Simulation summary

The reaction La-O + CH3OH → La-OCH3 + H-O of one molecule with one La-O bond in LaAlO3 glass (one representative site: d(La–O) = 2.68 Å, attacked La neighbors 6 O, leaving O neighbors 1 Al + 3 La, ∠La–O–X = 92°, 100°, 141° from this bond) was studied in r²SCAN+rVV10 (remark: a learned potential made the glass; other bonds change too), where its zero-point correction to the energy of the molecule beside the bond before it reacts (relative to the free gas and the empty glass) equals 0.16 eV.
The reaction As-Se + HCl → As-Cl + H-Se of one molecule with one As-Se bond in amorphous As2Se3 (at one 2.4 Å bond picked as typical, with the attacked As bonded to 3 Se, and the leaving Se to 1 Se and 1 As at an angle of 97° to the bond) was studied in r²SCAN+rVV10 (remark: a learned potential made the glass; includes a lasting rearrangement of the glass), where its zero-point correction to the energy of the molecule beside the bond before it reacts (relative to the free gas and the empty glass) equals 0.03 eV and its zero-point correction to the reaction energy (from the free gas and the empty glass) equals 0.05 eV.